DFT results

M08-HX predicts that rhombohedral TeS<sub>2</sub> (tellurium disulfide) (R-3m) has a calculated E<sub>gap</sub> of 2.83 eV.
AK13 predicts that Si2N2O (Cmc21) (-0.5% uniaxial strain along [001]) has a calculated E<sub>gap</sub> of 6.96 eV.
HSE06 gives trigonal Cs<sub>6</sub>OTe<sub>2</sub> (P-3m1) a calculated E<sub>gap</sub> of 2.61 eV.
LDA predicts that trigonal CsRb<sub>3</sub>K<sub>2</sub>As<sub>2</sub> (P3m1) (-1% strain applied along the [0001] axis) has a calculated E<sub>gap</sub> of 0.00 eV.
HSE06 gives Ta2W2MoN5 (P3m1) (+1.6% uniaxial strain along [0001]) a calculated E<sub>gap</sub> of 0.00 eV.
HISS gives AlO (I4/mmm) a calculated E<sub>gap</sub> of 4.00 eV.
AM05+SOC predicts that YRh2B2C (I4/mmm) has a calculated E<sub>gap</sub> of 0.00 eV.
HSE06 predicts that NaAuC2 (P4/mmm) has a calculated E<sub>gap</sub> of 2.09 eV.